Relaxed structures from a DFT study of Ba on Ga's site in GaAlSb2 (P-4m2)

They can include metastable forms and reference structures, such as a clean host or a free molecule. Learned potentials proposed many of the starting structures, and made any amorphous part.

A periodic cell (Al24BaGa23Sb48, charge -1), relaxed in r2SCAN+rVV10:
96
Lattice="8.6766 0 -12.2576 4.3383 13.0149 -6.1288 8.6766 4.3383 12.2576" pbc="T T T"
Al 10.907 10.788 -15.346
Sb 10.871 13.006 -13.824
Sb 15.148 12.999 -13.821
Sb 10.827 8.694 -13.743
Ga 13.009 13.052 -12.257
Ga 8.688 4.525 -12.242
Ga 13.006 8.688 -12.233
Ba 8.584 0.804 -11.697
Sb 8.678 6.72 -10.753
Sb 17.343 15.171 -10.754
Sb 12.999 6.529 -10.698
Sb 13.021 10.879 -10.729
Sb 8.692 10.955 -10.729
Sb 8.699 3.426 -9.839
Al 6.53 6.521 -9.183
Al 10.823 6.533 -9.159
Al 6.527 10.853 -9.21
Al 10.855 10.89 -9.188
Al 15.188 10.87 -9.181
Al 10.946 2.27 -9.052
Al 6.433 2.284 -9.048
Sb 6.505 8.686 -7.655
Sb 6.541 12.973 -7.687
Sb 10.825 8.723 -7.647
Sb 15.174 8.698 -7.642
Sb 10.893 13.047 -7.626
Sb 15.205 13.041 -7.635
Sb 6.402 4.443 -7.506
Sb 10.953 4.436 -7.499
Ga 8.682 13.008 -6.186
Ga 4.364 0.061 -6.148
Ga 8.677 4.392 -6.097
Ga 4.348 8.619 -6.117
Ga 8.658 8.704 -6.111
Ga 12.993 8.737 -6.136
Ga 17.374 13.031 -6.118
Ga 13.047 13.056 -6.106
Ga 4.263 4.409 -6.009
Ga 13.091 4.426 -5.99
Sb 4.362 2.202 -4.603
Sb 8.682 2.207 -4.595
Sb 8.666 6.554 -4.56
Sb 4.358 10.732 -4.611
Sb 8.658 10.875 -4.596
Sb 13.02 10.886 -4.582
Sb 17.351 10.855 -4.601
Sb 13.003 15.23 -4.588
Sb 17.378 15.209 -4.607
Sb 4.292 6.547 -4.51
Sb 13.026 6.632 -4.549
Al 2.214 2.098 -3.07
Al 10.856 2.188 -3.06
Al 6.465 10.781 -3.068
Al 10.833 10.86 -3.065
Al 15.195 15.203 -3.083
Al 6.516 2.191 -3.047
Al 6.492 6.533 -3.023
Al 10.843 6.541 -3.032
Al 15.181 6.49 -3.05
Al 15.195 10.841 -3.048
Al 19.477 10.858 -3.005
Sb 15.079 4.275 -1.656
Sb 2.156 4.302 -1.527
Sb 6.465 4.359 -1.498
Sb 10.79 4.358 -1.512
Sb 6.527 8.679 -1.458
Sb 10.848 8.708 -1.493
Sb 15.199 8.667 -1.5
Sb 10.839 13.032 -1.527
Sb 15.182 13.042 -1.541
Ga 13.001 4.323 -0.072
Ga 4.3 4.361 0.028
Ga 8.632 4.371 0.008
Ga 8.691 8.686 0.049
Ga 13.025 8.696 0.02
Ga 8.644 13.022 -0.042
Ga 13.018 13.026 -0.014
Ga 17.34 13.182 -0.009
Sb 4.322 2.167 1.51
Sb 13.052 6.496 1.502
Sb 8.679 10.882 1.533
Sb 13.027 10.871 1.537
Sb 13.021 15.186 1.517
Sb 8.695 6.524 1.564
Al 10.826 15.131 3.019
Al 6.481 2.192 3.073
Al 6.507 6.515 3.087
Al 10.888 6.508 3.075
Al 10.848 10.849 3.073
Sb 10.865 4.347 4.611
Sb 6.51 4.356 4.639
Sb 10.842 8.684 4.62
Sb 10.867 13.007 4.619
Ga 8.693 4.347 6.134
Ga 8.671 8.672 6.136
Sb 8.689 6.512 7.673

A periodic cell (Al24BaGa23Sb48, charge -1), relaxed in r2SCAN+rVV10:
96
Lattice="8.6766 0 -12.2576 4.3383 13.0149 -6.1288 8.6766 4.3383 12.2576" pbc="T T T"
Al 10.94 10.856 -15.385
Al 10.822 6.524 -15.287
Sb 10.869 8.721 -13.806
Sb 10.866 13.027 -13.81
Sb 15.158 13.018 -13.819
Ga 13.022 8.715 -12.257
Ga 13.016 13.073 -12.261
Ba 8.654 1.163 -12.178
Ga 8.69 4.641 -12.222
Sb 8.721 10.981 -10.78
Sb 17.342 15.187 -10.775
Sb 13.007 6.555 -10.719
Sb 8.691 6.804 -10.739
Sb 13.035 10.894 -10.739
Sb 8.7 3.41 -9.864
Al 6.565 10.803 -9.271
Al 6.53 6.541 -9.182
Al 10.843 6.553 -9.166
Al 10.865 10.909 -9.208
Al 15.2 10.876 -9.188
Al 6.448 2.257 -9.091
Al 10.945 2.259 -9.084
Sb 6.699 12.913 -7.768
Sb 10.835 8.745 -7.66
Sb 15.229 13.053 -7.65
Sb 6.497 8.699 -7.642
Sb 15.182 8.71 -7.638
Sb 10.953 13.067 -7.647
Sb 6.415 4.435 -7.548
Sb 10.96 4.437 -7.532
Ga 8.766 13.018 -6.191
Ga 4.365 0.124 -6.148
Ga 8.685 4.406 -6.128
Ga 8.669 8.734 -6.126
Ga 4.345 8.806 -6.078
Ga 12.995 8.763 -6.143
Ga 13.089 13.076 -6.107
Ga 17.387 13.054 -6.126
Ga 13.09 4.44 -6.011
Ga 4.286 4.504 -6.036
Sb 4.349 11.052 -4.716
Sb 8.691 2.231 -4.607
Sb 4.378 2.287 -4.621
Sb 8.67 6.57 -4.59
Sb 13.013 6.647 -4.569
Sb 8.671 10.898 -4.6
Sb 13.032 10.904 -4.586
Sb 17.362 10.872 -4.606
Sb 13.008 15.249 -4.59
Sb 17.373 15.216 -4.592
Sb 4.309 6.654 -4.535
Al 2.252 2.091 -3.084
Al 6.529 2.221 -3.056
Al 10.863 2.202 -3.072
Al 15.149 6.47 -3.054
Al 15.208 10.843 -3.053
Al 6.432 10.853 -3.125
Al 10.844 10.873 -3.071
Al 15.193 15.213 -3.073
Al 6.501 6.558 -3.043
Al 10.837 6.551 -3.045
Sb 14.975 4.239 -1.671
Sb 2.15 4.309 -1.53
Sb 6.46 4.387 -1.51
Sb 10.764 4.369 -1.524
Sb 6.517 8.73 -1.517
Sb 10.854 8.719 -1.507
Sb 15.207 8.663 -1.495
Sb 10.841 13.042 -1.532
Sb 15.19 13.042 -1.545
Ga 17.386 13.222 -0.072
Ga 12.942 4.327 -0.046
Ga 4.298 4.379 0.018
Ga 8.62 4.389 0.005
Ga 8.677 8.725 0.007
Ga 13.025 8.714 0.016
Ga 8.643 13.035 -0.049
Ga 13.02 13.038 -0.019
Sb 4.336 2.179 1.495
Sb 13.041 6.511 1.495
Sb 8.684 6.561 1.535
Sb 8.69 10.9 1.526
Sb 13.029 10.885 1.536
Sb 13.029 15.2 1.505
Al 10.818 15.12 2.992
Al 6.487 2.204 3.07
Al 6.508 6.537 3.075
Al 10.873 6.534 3.061
Al 10.853 10.859 3.081
Sb 6.515 4.377 4.625
Sb 10.869 4.374 4.603
Sb 10.84 8.694 4.628
Sb 10.882 13.028 4.621
Ga 8.697 4.363 6.123
Ga 8.671 8.676 6.156
Sb 8.69 6.507 7.698

A periodic cell (Al24BaGa23Sb48, charge -1), relaxed in r2SCAN+rVV10 with forces of up to 0.11 eV/Å left:
96
Lattice="8.6766 0 -12.2576 4.3383 13.0149 -6.1288 8.6766 4.3383 12.2576" pbc="T T T"
Al 10.843 6.486 -15.3
Sb 10.851 13.016 -13.802
Sb 15.162 13.01 -13.813
Sb 10.734 8.599 -13.671
Ga 13.012 8.646 -12.259
Ga 8.691 12.898 -12.271
Ga 13.009 12.986 -12.27
Ga 8.661 4.18 -12.21
Ga 8.608 8.517 -12.162
Sb 8.683 1.934 -10.847
Sb 17.309 15.138 -10.758
Sb 8.637 6.361 -10.677
Sb 13.006 6.495 -10.72
Sb 8.691 10.747 -10.749
Sb 13.019 10.827 -10.736
Al 6.597 2.164 -9.254
Al 10.767 2.162 -9.247
Al 10.832 6.474 -9.186
Al 10.847 10.83 -9.206
Al 15.186 10.841 -9.19
Al 6.573 10.95 -9.196
Al 15.162 15.17 -9.191
Sb 6.51 4.316 -7.676
Sb 10.845 4.306 -7.657
Sb 6.48 8.731 -7.652
Sb 10.805 8.666 -7.672
Sb 15.169 8.678 -7.651
Sb 10.93 12.998 -7.662
Sb 6.684 13.149 -7.743
Sb 15.214 13.008 -7.638
Ga 12.969 8.691 -6.168
Ga 8.76 13.054 -6.178
Ga 8.672 4.334 -6.14
Ga 12.995 4.319 -6.12
Ga 4.339 8.382 -6.094
Ga 8.651 8.676 -6.126
Ba 4.322 11.814 -6.102
Ga 13.059 12.992 -6.114
Ga 17.369 13.009 -6.108
Sb 4.368 2.057 -4.652
Sb 12.952 6.541 -4.659
Sb 8.672 2.159 -4.627
Sb 4.325 6.222 -4.609
Sb 8.646 6.507 -4.606
Sb 12.995 10.827 -4.593
Sb 17.345 10.845 -4.582
Sb 8.669 10.878 -4.638
Sb 13.019 15.155 -4.58
Sb 17.36 15.215 -4.632
Sb 4.342 9.613 -3.727
Al 6.513 2.143 -3.077
Al 2.216 2.227 -3.133
Al 10.815 6.515 -3.066
Al 15.111 6.577 -3.144
Al 10.819 10.838 -3.051
Al 10.835 15.179 -3.052
Al 15.202 15.165 -3.052
Al 6.487 6.486 -3.045
Al 6.592 10.77 -2.973
Al 15.162 10.833 -3.041
Al 19.442 15.115 -2.962
Sb 14.959 4.462 -1.658
Sb 2.136 4.332 -1.503
Sb 6.465 4.309 -1.52
Sb 10.742 4.336 -1.536
Sb 10.836 8.669 -1.495
Sb 15.185 8.672 -1.504
Sb 10.835 13.013 -1.508
Sb 15.163 13 -1.493
Sb 6.615 8.608 -1.401
Ga 12.914 4.373 -0.052
Ga 4.307 4.319 0.009
Ga 8.613 4.294 0.007
Ga 13.014 8.663 0.01
Ga 8.641 12.981 -0.026
Ga 12.995 13.035 0.034
Ga 8.741 8.597 0.131
Sb 4.328 2.164 1.542
Sb 13.024 6.502 1.542
Sb 8.689 10.844 1.549
Sb 13.009 10.851 1.531
Sb 8.69 6.417 1.598
Sb 13.008 15.203 1.59
Al 6.492 6.487 3.09
Al 10.87 6.466 3.095
Al 15.155 10.845 3.098
Al 10.856 10.866 3.083
Al 10.761 15.255 3.052
Sb 6.502 4.325 4.634
Sb 10.844 4.305 4.636
Sb 10.825 8.668 4.594
Sb 10.864 13.056 4.624
Ga 13.025 8.484 6.057
Ga 8.663 8.676 6.133
Ga 8.668 4.33 6.159
Sb 8.668 6.52 7.659

A periodic cell (Al12BaGa11Sb24, atomic moments summing to 0.5 μB), relaxed in r2SCAN+rVV10 with forces of up to 0.18 eV/Å left:
48
Lattice="-4.3383 -8.6766 -6.1288 4.3383 -8.6766 6.1288 -8.6766 4.3383 6.1288" pbc="T T T"
Al -2.265 -10.901 -3.009
Al -6.706 -6.557 -2.966
Al -2.104 -6.364 -2.883
Sb -2.138 -8.654 -1.567
Sb -2.198 -13.073 -1.497
Sb -6.532 -8.746 -1.51
Sb -6.477 -4.357 -1.445
Sb -2.077 -4.219 -1.379
Ga -4.309 -8.629 -0.066
Ga -0.035 -12.849 0.005
Ga -8.601 -4.394 0.084
Ga -4.295 -4.343 0.059
Ga 0.053 -4.206 0.152
Sb -4.279 -10.805 1.411
Sb 0 -10.686 1.515
Sb -4.371 -6.537 1.54
Sb -0.012 -6.43 1.55
Sb -8.746 -2.167 1.525
Sb -4.372 -2.168 1.539
Sb -8.768 -6.587 1.558
Sb -0.027 -2.032 1.561
Sb -0.1 -14.292 2.228
Al -6.454 -10.876 2.904
Al -2.18 -10.897 3.053
Al 2.153 -10.814 3.081
Al -6.569 -6.595 3.054
Al -2.192 -6.557 3.068
Al 2.129 -6.602 3.111
Al -6.549 -2.238 3.072
Al -2.182 -2.231 3.067
Sb -5.801 -13.174 4.031
Sb -6.531 -8.791 4.597
Sb -2.142 -8.737 4.576
Sb 2.337 -8.722 4.646
Sb -6.528 -4.416 4.581
Sb -2.193 -4.393 4.603
Sb -6.55 -0.089 4.642
Ga 0.104 -8.78 6.003
Ga -4.321 -8.718 6.076
Ga -4.355 -4.386 6.113
Ga -0.033 -4.382 6.146
Ga -8.673 -4.202 6.122
Ga -4.36 -0.061 6.137
Ba -7.842 -12.122 6.25
Sb -0.018 -6.641 7.542
Sb -4.4 -6.574 7.605
Sb -4.386 -2.233 7.653
Al -2.197 -6.751 9.064

A periodic cell (Al24BaGa23Sb48, atomic moments summing to 0.5 μB), relaxed in r2SCAN+rVV10:
96
Lattice="8.6766 0 -12.2576 4.3383 13.0149 -6.1288 8.6766 4.3383 12.2576" pbc="T T T"
Al 10.91 10.831 -15.38
Sb 10.895 8.684 -13.825
Sb 10.852 12.975 -13.779
Sb 15.183 13.022 -13.789
Ga 13.03 8.706 -12.256
Ga 13.019 13.06 -12.256
Sb 8.698 6.719 -10.751
Sb 8.722 10.864 -10.798
Sb 13.012 6.545 -10.721
Sb 13.03 10.886 -10.735
Sb 17.384 15.226 -10.719
Sb 8.615 3.091 -10.028
Al 6.528 6.519 -9.212
Al 10.846 6.55 -9.179
Al 10.859 10.887 -9.201
Al 15.201 10.88 -9.195
Al 10.924 2.285 -9.021
Sb 7.24 12.943 -8.243
Sb 15.184 8.707 -7.662
Sb 15.252 13.053 -7.655
Sb 6.473 4.383 -7.618
Sb 6.491 8.644 -7.614
Sb 10.855 8.729 -7.649
Sb 10.985 13.055 -7.639
Sb 10.934 4.458 -7.525
Ga 4.35 0.049 -6.126
Ga 8.675 4.386 -6.117
Ga 4.329 4.479 -6.117
Ga 4.332 8.739 -6.059
Ga 8.685 8.705 -6.137
Ga 13.025 8.733 -6.131
Ga 8.833 13.005 -6.129
Ga 17.408 13.047 -6.126
Ga 13.123 13.066 -6.109
Ga 13.092 4.43 -6.027
Sb 4.419 2.278 -4.677
Sb 4.345 10.97 -4.68
Sb 8.693 2.214 -4.601
Sb 8.674 6.556 -4.589
Sb 13.041 6.615 -4.558
Sb 8.651 10.861 -4.592
Sb 13.029 10.896 -4.599
Sb 17.352 10.865 -4.617
Sb 13.011 15.244 -4.599
Sb 17.373 15.222 -4.614
Sb 4.326 6.575 -4.549
Al 6.53 2.212 -3.053
Al 10.869 2.207 -3.067
Al 10.85 6.54 -3.055
Al 6.429 10.834 -3.083
Al 19.499 10.833 -3.058
Al 10.844 10.872 -3.078
Al 15.197 10.857 -3.063
Al 15.197 15.219 -3.085
Al 15.18 6.47 -3.017
Al 6.51 6.554 -3.042
Sb 15.184 13.05 -1.555
Sb 2.163 4.311 -1.5
Sb 6.516 4.381 -1.509
Sb 10.85 4.371 -1.522
Sb 15.282 4.354 -1.459
Sb 6.535 8.713 -1.493
Sb 10.858 8.714 -1.521
Sb 15.198 8.686 -1.518
Sb 10.841 13.036 -1.534
Ga 13.06 4.34 -0.068
Ga 17.402 13.12 -0.114
Ga 4.349 4.384 0.006
Ga 8.69 4.388 0.003
Ga 8.701 8.722 0.014
Ga 13.027 8.711 0.003
Ga 17.332 8.891 0.024
Ga 13.019 13.034 -0.024
Ga 8.678 13.064 -0.001
Ba 0.785 0.898 0.055
Sb 4.303 2.198 1.507
Sb 12.99 6.51 1.479
Sb 8.687 6.556 1.535
Sb 8.694 10.901 1.526
Sb 13.025 10.882 1.52
Sb 12.988 15.199 1.502
Al 15.201 15.008 2.938
Al 6.492 2.188 3.065
Al 6.514 6.529 3.065
Al 10.859 6.542 3.066
Al 10.859 10.891 3.071
Al 10.852 15.251 3.105
Al 15.032 6.501 3.159
Sb 6.514 4.366 4.61
Sb 10.87 4.369 4.599
Sb 10.848 8.72 4.606
Sb 10.891 13.055 4.614
Ga 8.701 4.35 6.11
Ga 8.677 8.694 6.117
Sb 8.653 6.524 7.644
Al 10.904 6.577 9.052

A periodic cell (Al12BaGa11Sb24, atomic moments summing to 0.5 μB), relaxed in r2SCAN+rVV10 with forces of up to 0.16 eV/Å left:
48
Lattice="-4.3383 -8.6766 -6.1288 4.3383 -8.6766 6.1288 -8.6766 4.3383 6.1288" pbc="T T T"
Al -2.302 -10.916 -3.064
Al -6.786 -6.516 -2.954
Al -2.173 -6.38 -2.952
Sb -2.166 -8.668 -1.623
Sb -2.222 -13.078 -1.54
Sb -6.557 -8.729 -1.537
Sb -6.413 -4.331 -1.454
Sb -2.088 -4.244 -1.44
Ga -4.322 -8.612 -0.117
Ga -0.068 -12.931 -0.017
Ga -8.549 -4.369 0.043
Ga -4.254 -4.346 0.047
Ga 0.032 -4.3 0.112
Sb -4.297 -10.783 1.358
Sb -0.021 -10.763 1.486
Sb -8.784 -6.567 1.522
Sb -4.379 -6.541 1.514
Sb -0.039 -6.512 1.52
Sb -8.765 -2.151 1.5
Sb -4.388 -2.165 1.509
Sb -0.084 -2.121 1.52
Sb -0.173 -14.565 2.043
Al -6.469 -10.844 2.868
Al -2.205 -10.903 3.012
Al -6.585 -6.59 3.03
Al -6.569 -2.224 3.044
Al 2.131 -10.815 3.053
Al -2.21 -6.569 3.052
Al 2.108 -6.616 3.083
Al -2.219 -2.228 3.055
Sb -5.557 -13.14 3.846
Sb -6.551 -8.787 4.584
Sb -2.148 -8.751 4.551
Sb 2.344 -8.725 4.63
Sb -6.547 -4.408 4.554
Sb -2.22 -4.395 4.581
Sb -6.56 -0.076 4.617
Ga 0.101 -8.781 5.973
Ba -7.676 -12.381 6.124
Ga -4.327 -8.708 6.051
Ga -4.378 -4.381 6.096
Ga -0.051 -4.379 6.111
Ga -8.706 -4.279 6.079
Ga -4.374 -0.051 6.117
Sb -0.068 -6.646 7.517
Sb -4.422 -6.566 7.586
Sb -4.406 -2.224 7.631
Al -2.244 -6.703 9.076

A periodic cell (Al24BaGa23Sb48, atomic moments summing to 0.5 μB), relaxed in r2SCAN+rVV10:
96
Lattice="8.6766 0 -12.2576 4.3383 13.0149 -6.1288 8.6766 4.3383 12.2576" pbc="T T T"
Al 10.888 10.819 -15.369
Sb 10.883 8.664 -13.823
Sb 10.842 12.963 -13.767
Sb 15.176 13.013 -13.796
Ga 13.021 8.695 -12.262
Ga 13.017 13.046 -12.255
Sb 8.688 6.659 -10.755
Sb 8.713 10.812 -10.798
Sb 13.004 6.533 -10.727
Sb 13.015 10.873 -10.738
Sb 17.375 15.212 -10.728
Sb 8.573 2.888 -10.146
Al 10.838 6.536 -9.187
Al 10.849 10.872 -9.199
Al 15.192 10.865 -9.199
Al 10.887 2.265 -9.047
Sb 7.409 12.961 -8.347
Sb 10.847 8.711 -7.653
Sb 15.181 8.694 -7.665
Sb 15.256 13.038 -7.659
Sb 6.487 4.389 -7.634
Sb 10.911 4.436 -7.553
Sb 6.48 8.643 -7.611
Sb 11.01 13.043 -7.639
Ga 4.34 0.004 -6.118
Ga 8.675 4.377 -6.119
Ga 13.071 4.408 -6.051
Ga 4.323 8.698 -6.057
Ga 8.678 8.7 -6.139
Ga 13.019 8.709 -6.139
Ga 8.863 13.005 -6.123
Ga 13.14 13.046 -6.102
Ga 17.412 13.031 -6.129
Sb 4.418 2.263 -4.704
Sb 4.321 10.919 -4.667
Sb 8.689 2.204 -4.603
Sb 4.322 6.53 -4.557
Sb 8.67 6.548 -4.594
Sb 13.033 6.589 -4.57
Sb 8.638 10.855 -4.593
Sb 13.017 10.87 -4.604
Sb 17.345 10.852 -4.613
Sb 13.007 15.225 -4.597
Sb 17.365 15.209 -4.617
Al 6.523 2.195 -3.062
Al 10.865 2.194 -3.069
Al 10.847 6.524 -3.059
Al 6.417 10.818 -3.082
Al 15.182 10.84 -3.066
Al 19.498 10.812 -3.06
Al 10.833 10.858 -3.078
Al 15.191 15.203 -3.082
Al 15.171 6.449 -3.022
Al 6.505 6.532 -3.046
Sb 15.173 13.03 -1.555
Sb 2.151 4.299 -1.491
Sb 6.516 4.358 -1.514
Sb 10.853 4.358 -1.523
Sb 6.529 8.692 -1.499
Sb 10.845 8.697 -1.523
Sb 15.184 8.668 -1.53
Sb 10.835 13.023 -1.533
Sb 15.293 4.344 -1.448
Ga 13.065 4.333 -0.062
Ga 17.39 13.065 -0.112
Ba 0.906 0.734 -0.009
Ga 4.348 4.369 0.001
Ga 8.691 4.365 0
Ga 8.689 8.697 0.017
Ga 13.019 8.7 -0.003
Ga 17.309 8.825 0.025
Ga 8.67 13.046 -0.005
Ga 13.013 13.029 -0.021
Sb 4.299 2.192 1.515
Sb 8.674 6.531 1.535
Sb 12.973 6.505 1.483
Sb 8.684 10.88 1.523
Sb 13.014 10.872 1.514
Sb 12.985 15.196 1.508
Al 15.194 10.862 3.036
Al 15.191 15.021 2.958
Al 6.489 2.174 3.068
Al 6.502 6.516 3.062
Al 10.842 6.522 3.065
Al 10.849 10.875 3.065
Al 10.841 15.245 3.104
Al 14.994 6.5 3.186
Sb 6.507 4.354 4.609
Sb 10.863 4.351 4.6
Sb 10.839 8.704 4.598
Sb 10.889 13.041 4.607
Ga 8.695 4.345 6.112
Ga 8.672 8.683 6.116
Ga 13.014 8.794 6.108
Sb 8.649 6.516 7.647
Al 10.908 6.59 9.04

A periodic cell (Al12BaGa11Sb24, atomic moments summing to 0.5 μB), relaxed in r2SCAN+rVV10:
48
Lattice="-4.3383 -8.6766 -6.1288 4.3383 -8.6766 6.1288 -8.6766 4.3383 6.1288" pbc="T T T"
Ba -4.92 -8.267 -5.288
Al -6.635 -6.317 -2.881
Sb -2.198 -13.14 -1.551
Sb -6.443 -8.665 -1.586
Sb -2.184 -8.712 -1.597
Sb -2.117 -4.249 -1.46
Sb -6.608 -4.183 -1.36
Ga -4.331 -13.023 0.008
Ga -4.309 -8.681 -0.01
Ga -8.838 -4.302 0.037
Ga -4.322 -4.306 0.017
Sb -0.05 -10.831 1.363
Sb -0.028 -6.547 1.419
Sb -4.339 -10.849 1.504
Sb -8.654 -6.53 1.486
Sb -4.319 -6.504 1.494
Sb -8.695 -2.136 1.539
Sb -4.277 -2.123 1.491
Sb 0.089 -2.583 1.689
Sb 0.023 -14.127 2.208
Al -2.158 -10.83 3.029
Al -6.491 -6.531 3.024
Al -2.152 -6.491 3.03
Al -6.466 -2.163 3.005
Al -6.491 -10.957 3.077
Al -10.765 -6.623 3.101
Al -2.132 -2.261 3.085
Al -10.753 -2.089 3.182
Sb 2.056 -8.752 4.318
Sb -6.479 -8.721 4.531
Sb -6.483 -4.343 4.534
Sb -6.45 -0.005 4.537
Sb -2.205 -8.662 4.561
Sb -2.192 -4.379 4.644
Sb -6.687 -13.029 4.707
Ga -8.681 -8.691 5.974
Ga 0.013 -8.681 5.979
Ga -8.665 -4.316 6.019
Ga -8.6 -0.081 6.046
Ga -4.353 -8.681 6.1
Ga -4.368 -4.367 6.138
Ga -4.303 -0.026 6.085
Sb -4.328 -6.542 7.635
Sb 0.021 -6.534 7.626
Sb -4.31 -2.183 7.62
Al -6.577 -6.589 9.044
Al -6.553 -2.215 9.06
Al -2.161 -6.446 9.22

A periodic cell (Al12BaGa11Sb24, charge -1), relaxed in r2SCAN+rVV10 with forces of up to 0.15 eV/Å left:
48
Lattice="-4.3383 -8.6766 -6.1288 4.3383 -8.6766 6.1288 -8.6766 4.3383 6.1288" pbc="T T T"
Al -2.229 -10.934 -3.062
Al -6.587 -6.51 -2.99
Al -2.116 -6.465 -2.967
Sb -2.209 -13.149 -1.567
Sb -2.161 -8.711 -1.574
Sb -6.507 -8.732 -1.538
Sb -6.538 -4.342 -1.423
Sb -2.056 -4.3 -1.427
Ga -0.066 -12.782 -0.044
Ga -4.319 -8.659 -0.039
Ga -4.302 -4.342 0.007
Ga -8.675 -4.369 0.068
Sb -4.295 -10.846 1.448
Sb -0.033 -10.628 1.419
Sb -4.354 -6.526 1.529
Sb -0.038 -6.331 1.469
Sb -8.708 -2.177 1.537
Sb -4.327 -2.182 1.53
Sb 0.038 -1.87 1.486
Sb -8.714 -6.572 1.55
Sb -0.01 -14.012 2.343
Al -6.415 -10.997 3.009
Al -2.159 -10.912 3.046
Al 2.063 -6.675 3.016
Al -2.095 -2.203 3.02
Al -6.533 -6.586 3.065
Al -2.176 -6.535 3.055
Al -6.505 -2.211 3.063
Sb -6.285 -13.207 4.445
Sb 1.988 -8.895 4.425
Sb -6.556 -8.794 4.573
Sb -2.258 -8.735 4.555
Sb -6.506 -4.388 4.581
Sb -2.188 -4.365 4.582
Sb -6.497 -0.052 4.625
Ga -0.059 -8.789 6.006
Ba -8.693 -11.814 6.067
Ga -4.393 -8.71 6.105
Ga -4.339 -4.373 6.131
Ga -0.019 -4.384 6.114
Ga -8.688 -4.13 6.073
Ga -4.328 -0.062 6.148
Ga -8.609 0.273 6.221
Sb 0.058 -6.626 7.526
Sb -4.329 -6.562 7.627
Sb -4.347 -2.235 7.696
Al -6.572 -6.663 9.063
Al -2.075 -6.654 9.095

A periodic cell (Al12BaGa11Sb24, charge +1), relaxed in HSE06 with forces of up to 0.19 eV/Å left:
48
Lattice="-4.3383 -8.6766 -6.1288 4.3383 -8.6766 6.1288 -8.6766 4.3383 6.1288" pbc="T T T"
Ba -4.277 -8.628 -4.952
Al -6.629 -6.365 -3.035
Sb -2.205 -8.678 -1.666
Sb -6.45 -8.667 -1.642
Sb -2.19 -13.119 -1.519
Sb -6.566 -4.256 -1.462
Sb -2.144 -4.234 -1.484
Ga -4.319 -8.687 -0.062
Ga -8.803 -4.316 -0.076
Ga -4.341 -4.325 -0.014
Sb -8.679 -6.52 1.427
Sb -4.334 -6.512 1.449
Sb -4.346 -2.136 1.442
Sb -4.336 -10.839 1.467
Sb 0.003 -10.834 1.497
Sb 0.013 -6.577 1.503
Sb -8.705 -2.149 1.46
Sb -0.009 -3.024 1.904
Sb 0.004 -14.249 1.962
Al -6.497 -10.918 3.009
Al -2.188 -10.839 3.026
Al -6.509 -6.502 2.97
Al -2.189 -6.515 3.019
Al -6.512 -2.182 2.97
Al 2.169 -10.76 3.071
Al -10.754 -6.657 3.082
Al -2.282 -2.285 3.09
Al -10.744 -2.008 3.121
Sb -6.434 -8.686 4.464
Sb -6.502 -4.343 4.521
Sb -6.431 0 4.464
Sb -6.651 -12.998 4.6
Sb -2.177 -8.673 4.555
Sb -2.239 -4.413 4.645
Sb 2.328 -8.686 4.672
Ga -8.616 -8.606 5.88
Ga -8.586 -0.137 5.926
Ga 0.055 -8.664 5.973
Ga -8.673 -4.357 6.017
Ga -4.336 -8.653 6.082
Ga -0.03 -4.345 6.122
Ga -4.317 -0.034 6.053
Ga -4.403 -4.376 6.154
Sb -0.028 -6.538 7.586
Sb -4.342 -2.175 7.61
Sb -4.36 -6.539 7.655
Al -2.168 -6.425 9.164
Al -6.488 -2.275 9.186

A periodic cell (Al12BaGa11Sb24, net moment 1 μB), relaxed in HSE06 with forces of up to 0.18 eV/Å left:
48
Lattice="-4.3383 -8.6766 -6.1288 4.3383 -8.6766 6.1288 -8.6766 4.3383 6.1288" pbc="T T T"
Ba -4.265 -8.619 -5.087
Al -6.641 -6.41 -3.022
Sb -6.484 -8.673 -1.609
Sb -2.18 -8.671 -1.635
Sb -2.151 -13.117 -1.522
Sb -6.573 -4.268 -1.482
Sb -2.133 -4.235 -1.477
Ga -4.32 -8.681 -0.065
Ga -8.789 -4.305 -0.074
Ga -4.347 -4.333 -0.025
Sb -4.324 -10.843 1.449
Sb 0.003 -10.82 1.417
Sb 0.012 -6.553 1.436
Sb -8.677 -6.512 1.435
Sb -4.35 -2.137 1.438
Sb -4.337 -6.514 1.459
Sb -8.702 -2.144 1.464
Sb 0.006 -2.994 2.038
Sb 0.008 -14.27 2.096
Al -6.484 -10.902 2.99
Al -2.156 -10.851 2.992
Al 2.125 -10.791 3.039
Al -6.51 -6.513 2.988
Al -2.161 -6.512 2.996
Al -6.509 -2.169 2.982
Al -10.725 -6.619 3.122
Al -2.295 -2.26 3.109
Al -10.728 -2.035 3.148
Sb -6.608 -13.005 4.546
Sb -6.469 -8.703 4.485
Sb -2.178 -8.682 4.528
Sb -6.498 -4.34 4.516
Sb -6.463 0.015 4.486
Sb 2.295 -8.694 4.606
Sb -2.249 -4.412 4.633
Ga -8.625 -8.662 5.981
Ga 0.05 -8.677 5.956
Ga -8.662 -4.339 6.033
Ga -8.604 -0.048 6.008
Ga -4.341 -8.657 6.064
Ga -0.015 -4.346 6.088
Ga -4.346 -0.033 6.072
Ga -4.401 -4.39 6.155
Sb -0.017 -6.543 7.557
Sb -4.351 -2.182 7.616
Sb -4.371 -6.552 7.657
Al -2.152 -6.449 9.137
Al -6.525 -2.255 9.161
